Q: What does RPBE at r2SCAN's lattice give for the (Si_Zr + Ta_Zr) complex in baddeleyite (ZrO2) (charge -1, C1 symmetry, atom: the defect's Si, with 3 O as neighbours)?
A: The highest single-atom vibrational wavenumber with all other atoms frozen is 421 cm^-1.

Task: estimate the HSE06 on r2SCAN geometries result for an O atom (of a hydroxyl; neighbours Ga at 1.90 Å (which has 5 O), Zn at 2.02 Å (4 O); H at 0.973 Å; 0.97 Å from the defect) at interstitial H (charge +1; as a hydroxyl; nearest metals Ga at 2.4 Å, Ga at 2.4 Å, Zn at 2.5 Å, Zn at 2.6 Å and Zn at 2.9 Å) in amorphous Ga-Zn-O with Ga:Zn = 1:1 (remark: such values missed their lab check; a learned potential made the glass).
Answer: oxygen-17 quadrupolar coupling C_Q -5.61 MHz and asymmetry parameter η of the electric field gradient tensor 0.88

Task: estimate the harmonic transition-state theory on r2SCAN+rVV10//rev-vdW-DF2 result for the reaction Ir(hfac)(CO)2* + O* → Ir(hfac)(CO)* + CO2* on Ir(111) precovered with 5.0 O per nm² (1.61 nm² cell, hfac: hexafluoroacetylacetonate) (remark: the same calculation in rev-vdW-DF2 missed its lab check on clean surfaces' barriers; the barrier may be far too high, as the path may not begin at the reactant's lowest pose; the barrier may be too low, as DFT didn't follow the whole path; DFT didn't follow the whole path; may be too fast, as any rise to the separated fragments isn't counted).
Answer: 200 °C forward rate constant per site at unit coverages, log10(k/s⁻¹) -11.5, 300 °C forward rate constant per site at unit coverages, log10(k/s⁻¹) -7.2 and 400 °C forward rate constant per site at unit coverages, log10(k/s⁻¹) -4.2

Task: estimate the r2SCAN result for a hydroxyl's H at interstitial H (charge -1; with two electrons trapped on metals) in amorphous InGaZnO4 with a low mass density of 5.24 g cm⁻³ (remark: such values missed their lab check, which had only other elements; a learned potential made the glass; some sites may ionize in a larger cell; some sites aren't minima in HSE06; most sites include a lasting rearrangement of the glass; most sites are probably less stable than at charge +1).
Answer: absolute ²H quadrupole coupling constant C_Q, averaged over 34 sites 0.266 MHz, smallest absolute ²H quadrupole coupling constant C_Q among 34 sites 0.168 MHz, maximum magnitude of the ²H quadrupolar coupling constant C_Q over 34 sites 0.317 MHz and ²H NQCC (C_Q) magnitude scatter (1σ, N = 34 sites) 0.041 MHz

Task: estimate the RPBE on r2SCAN geometries result for Mn migration by the vacancy mechanism in Ni3Si (Pm-3m) (on Ni's site, paired with a vacancy of Ni) (remark: the same calculation in r2SCAN missed its lab check; an upper bound).
Answer: Ea for diffusion at constant cv 0.90 eV

Task: estimate the r2SCAN on HSE06 geometries result for the (S_N + V_N) complex in wurtzite AlN (charge -1, spin 1/2, about C1 symmetry, nucleus: S with 4 Al at 2.21 to 2.33 Å, part of the defect, 3.46 Å from the atom with the most spin).
Answer: spin density integrated over the atom's Voronoi cell 0.015 electrons

Task: estimate the r2SCAN with half a core hole result for an O atom (neighbours In at 2.04 Å (which has 4 O), In at 2.07 Å (5 O), In at 2.13 Å (5 O); 2.83 Å from the defect) at an O vacancy (charge +2; the missing O was bonded to 3 In; nearest metals In at 2.3 Å, In at 2.4 Å, In at 3.3 Å, In at 3.4 Å and In at 4.0 Å) in amorphous-phase In2O3 (smeared by 1 eV, energy axis anchored to the peak position measured for ZnO) (remark: not checked against measurements; a learned potential made the glass; includes a lasting rearrangement of the glass).
Answer: peak absorption cross section at the oxygen K edge (1st peak out of 4) 1.28 Mb, oxygen K-edge photoabsorption cross section at peak 2 of 4 0.77 Mb, O K-edge absorption cross section at the 3rd of 4 peaks 0.61 Mb and σ_peak (O K-edge, peak 4 of 4) 0.48 Mb

Task: estimate the r2SCAN+rVV10 result for a shorted capacitor of wurtzite Al0.67Sc0.33N (0001) between Ti-ended TiN(111) electrodes (8 cation planes thick, ordered alloy with zigzag chains of the rarer cation, rock-salt TiN strained to fit the film, abrupt single-domain model, with Mo in place of the metal of the electrode's first plane at its top interface, polarized away from the top interface) (remark: not checked against measurements; the electrode is strained by up to 5.6%; an electrode reconstructed).
Answer: change in the top-interface n-type Schottky barrier height relative to the unmodified interface 0.14 eV

Q: What does r2SCAN+rVV10 give for HfS2 (P-3m1) (1T polytype, in shear on (0001) along [2-1-10], other stresses relaxed) (remark: the indices depend on the axes' setting, which may be turned 180° about c from the usual one)?
A: The E_strain at shear strain γ = 9.5% is 4.7 meV/atom, the E_strain at shear strain γ = 10.5% is 5.4 meV/atom and the E_strain at shear strain γ = 14% is 7.4 meV/atom.

Task: estimate the r2SCAN-D4/SMD//B3LYP-D4 result for Ge-Si bond oxidation by H2O2 + NH3 in water (SiGe, cluster model GeH(SiH3)2-SiH3) (3 additional explicit solvent waters, etchant standard state 1 mol/L, etchant pieces together from the start, non-lowest alternative, multistep oxidation) (remark: this method missed its lab check; ωB97M-V's barriers for Ge and SiGe are far above those from measured etch rates).
Answer: Gibbs free energy of activation ΔG‡ at 25 °C for the greatest climb from the reactants or any previously reached minimum 58.3 kJ mol⁻¹

Task: estimate the PBEsol on r2SCAN+rVV10 geometries result for a substrate-free ZrO2 film with a thickness of 6 cation layers, cut parallel to the (001) plane of the polar Pca21 crystal (Ps ∥ c, 1×2, 2 OH⁻ added on the face the polarization points toward and 2 H⁺ on the opposite face, 1 Nb for Zr with 1 N for O per 53 Å² cell, dopants in the first cation layer at the face the polarization points toward) (remark: not checked against measurements; includes a lasting rearrangement of the host).
Answer: Nb incorporation energy from monoclinic NbON with monoclinic ZrO2 formed -0.567 eV per Nb

Task: estimate the PBEsol result for the band of the antisymmetric Si-N stretch of N bonded to Hf and three Si (the higher in wavenumber of 2 such; 2 modes per cell) at the reacting site after the step N-H* + HfCl4 → N-HfCl3* + HCl on amorphous Si3N4 with 4.3 NH2 and 4.3 NH per nm² (1.2 nm² cell) (remark: not checked against measurements; one small patch, and a learned potential made the glass; the product may have lower forms; rough, from few k-points).
Answer: infrared band strength per cell, summed over the two in-plane axes 720 km/mol